First-principles data

formula; space group; method; Sc-site bond length averaged over the 6 nearest neighbours [angstrom]
monoclinic Sc3InO6; Pc, No. 7; PBEsol; 2.128
monoclinic ScGa3O6; Cm, No. 8; PBE; 2.120
ScB3O6; C2; PBE; 2.179
monoclinic Sc2SiGeO7; Cm, No. 8; PBEsol; 2.120
monoclinic ScGaO3; C2/m, No. 12; PBE; 2.142
monoclinic ScSb3Se3Te3; Cm, No. 8; PBE+D3(BJ); 2.834
Ge2Sc2Te5; Cm; PBE; 2.960
monoclinic Sc2Sb2SeTe5; Pm, No. 6; PBE+D3(BJ); 2.876
monoclinic Sc2Ga2SiO8; C2/m, No. 12; PBE; 2.120
thortveitite (Sc2Si2O7); C2/m; r²SCAN; 2.131
KScHf2O6; C2/m; PBE; 2.140
monoclinic ScSbTe3; Cc, No. 9; PBE; 2.993
monoclinic Cu4In3ScO8; C2/m, No. 12; PBEsol; 2.128
CuScBr4; C2/m; PBE+D3(BJ); 2.659
monoclinic NaScSn2O6; C2/m, No. 12; PBE; 2.136
monoclinic Sc4HfZrSi2O14; Cm, No. 8; LDA; 2.123
monoclinic Zn2ScAl3O8; Cm, No. 8; PBE; 2.151
Sc4Se3Te3; C2/m; rev-vdW-DF2; 2.832
monoclinic LiScAs2O7; C2, No. 5; PBE; 2.110